DFT results

PBEsol run on Ba₃In₂O₅Se (P4/mmm) finished: lattice constant a = 4.209 Å, lattice constant c = 11.50 Å
r2SCAN run on chalcopyrite-type zinc silicon diphosphide finished: lattice constant a = 5.375 Å, lattice constant c = 10.45 Å [measured: a = 5.4, c = 10.441 Å (chalcopyrite, 298 K)]
r2SCAN run on InGaAsSb (P-4m2), Sn substituting for As (next to 4 Ga), 1 in 8 finished: lattice constant a = 4.324 Å, lattice constant c = 12.43 Å, mean distance from the doped site to its 4 nearest neighbours = 2.642 Å, change in volume per atom = 1.194 %
r2SCAN run on Ca2RuNiGe2 (P-4m2) finished: lattice constant a = 4.108 Å, lattice constant c = 6.954 Å
r2SCAN run on Ti₂Mo₂CN₃ (P3m1) finished: lattice constant a = 2.892 Å, lattice constant c = 11.03 Å
r²SCAN+D3(BJ) run on Ga₂SnI₆ (R3), Bi on the Sn site, substituted fraction x = 1/4 finished: lattice constant a = 7.374 Å, lattice constant c = 23.28 Å, mean distance from the doped site to its 6 nearest neighbours = 3.277 Å, change in volume per atom = 0.048 %
r2SCAN run on alpha′-CoFe finished: lattice constant a = 2.835 Å [measured: a = 2.85 Å (B2, 298 K)]
r2SCAN run on Ba2PdCuN (P4/mmm), Cl substituting for N, 1 in 6 finished: lattice constant a = 5.706 Å, lattice constant c = 3.816 Å, mean distance from the doped site to its 2 nearest neighbours = 2.248 Å, change in volume per atom = 5.485 %
r2SCAN run on La₆PtSe₅ (C2/m) finished: lattice constant a = 7.509 Å, lattice constant b = 12.97 Å, lattice constant c = 7.487 Å
r2SCAN run on Ge₃Si₃N₈ (P6̄) finished: lattice constant a = 7.823 Å, lattice constant c = 2.991 Å
r2SCAN run on ZrPt₃Al₂ (P6₃/mmc), Si on the Al site, substituted fraction x = 1/12 finished: lattice constant a = 4.274 Å, lattice constant c = 12.23 Å, mean distance from the doped site to its 7 nearest neighbours = 2.561 Å, change in volume per atom = -0.263 %
r2SCAN run on SrHf₃N₄ (P6₃/mmc) finished: lattice constant a = 3.252 Å, lattice constant c = 22.33 Å
PBEsol run on GaBPAs (R3m), Si on the Ga site, at a (0001) biaxial strain of -1.2% (ordered structure's axes), site fraction 1/7 finished: lattice constant a = 3.560 Å, lattice constant c = 17.99 Å, mean distance from the doped site to its 4 nearest neighbours = 2.268 Å, change in volume per atom = 0.086 %
r²SCAN+D3(BJ) run on Hf₅S₃Se₇ (P3m1) finished: lattice constant a = 3.705 Å, lattice constant c = 30.51 Å
HSE06 run on Mg₂CdZnO₄ (P3m1) finished: lattice constant a = 3.335 Å, lattice constant c = 10.73 Å, density = 4.666 g/cm³, mean distance to the nearest neighbour = 1.993 Å, shortest distance between two atoms = 1.963 Å
r2SCAN run on stannite Cu2HgGeTe4 (I-42m) finished: lattice constant a = 6.193 Å, lattice constant c = 11.97 Å [measured: a = 6.129 Å (tetragonal)]